First-principles data

HfO<sub>4</sub>Sn (space group Cmmm)
functional: r²SCAN
electronic permittivity behind the polarons: 4.18
static permittivity behind the polarons: 16.4
mean energy of the longitudinal polar phonons: 76 meV

CsIn<sub>5</sub>S<sub>8</sub> (space group C2/m)
functional: perturbation theory for the dielectric response (r2SCAN)
electronic permittivity behind the polarons: 6.37

TlAgS (space group Pnma)
functional: perturbation theory for the dielectric response (r2SCAN)
electronic permittivity behind the polarons: 11.84